Computed values

PBEsol run on S-doped Σ9 (221)[1-10] symmetric tilt grain boundary in bcc Mo, one solute per 0.89 nm² of boundary area (remark: only its sign in r2SCAN was checked against measurements) finished: change in Griffith work of interfacial separation per solute atom (Rice-Wang, negative if embrittling), solute kept at the site where cleavage finds it = -1.56 eV